Calculated properties

Q: What does LDA give for NaSnSb (space group P6_3mc) (in the NaGeSb lattice)?
A: The calculated Eg is 0.00 eV.

Q: What does LDA give for rock-salt HgS?
A: The formation energy is -0.18 eV/atom.
In the lab, HgS (cinnabar, P3121) shows a formation enthalpy of -13.9 kcal/mol (298 K).

Task: estimate the r2SCAN result for Hf5SnN8 (space group F-43m).
Answer: atomic volume 13.2 Å³/atom

Task: estimate the PBEsol result for Fe3Ir13 (space group Amm2).
Answer: mean density of states in a window of roughly ±0.4 eV centred on EF 1.056 states/eV per atom, DOS spin polarization near EF 0.87 %, isotropic shear modulus μ (Hill approximation) 207.5 GPa, Young's modulus (Voigt–Reuss–Hill average) 511.5 GPa, max. atomic spin moment ms 2.218 μ_B and Poisson's ratio νH in the Hill approximation 0.233

Q: What does PET-OMAD-S (machine-learned potential) give for Tl2YBiS4 (space group P-1)?
A: The B0 is 52 GPa.

Q: What does HSEsol give for Ti4NiAg (space group P4/mmm) ((110) in-plane biaxial strain of +2%)?
A: The mean density of states in a window of roughly ±0.2 eV centred on EF is 0.512 states/eV per atom, the energy relative to the unstrained structure is 6.529 meV/atom and the direction-averaged in-plane stress σip (positive for tension) is 3.391 GPa.

Task: estimate the SCAN result for In2Ge (space group Fm-3m).
Answer: formation energy 0.08 eV/atom

Task: estimate the MACE-MPA-0 (machine-learned potential) result for Hf2FeNi9 (space group P4/mmm).
Answer: formation energy -0.35 eV/atom